The band of the Si-H stretch of SiH bonded to three Si (2 modes per cell) at the reacting site before the step Si-H* + MoO2Cl2 → Si-MoO2Cl* + HCl on Si(100)-(2×1), with one H on each dimer atom (1.2 nm² cell) was studied in r2SCAN+rVV10 (remark: not checked against measurements; this method's intensities are noisy on Si and Ge, and weak ones by twofold or more), where its IR intensity per cell with the field normal to the surface equals 37 km/mol.
The band of the O-H stretch of hydrogen-bonded OH bonded to Hf and Si (one mode per cell) at the reacting site before the step O-HfCl3* + N2H4 → O-HfCl2(NHNH2)* + HCl (earlier: HfCl4 binds at O-H and loses Cl as HCl) on hydroxylated (101) face of α-cristobalite SiO₂ with 4.9 OH nm⁻² present as single silanols (cell area 1.6 nm²) was studied in r2SCAN+rVV10 (remark: not checked against measurements), where its IR intensity per cell with the field normal to the surface equals 0.1 km/mol.
The band of the bend of NH bonded to two Si (the 4th highest in wavenumber of 4 such; one mode per cell) at the reacting site after the step N-HfCl3* + NH3 → N-HfCl2(NH2)* + HCl (earlier: HfCl4 binds at N-H and loses Cl as HCl) on β-Si₃N₄(0001) (NH₂: 6.0 nm⁻², NH: 6.0 nm⁻²) (cell area 1.5 nm²) was studied in DFT (PBEsol) (remark: not checked against measurements; the product may have lower forms; less sure, as it couples to atoms that were held; rough, from few k-points), where its in-plane infrared intensity I_x + I_y per cell equals 230 km/mol.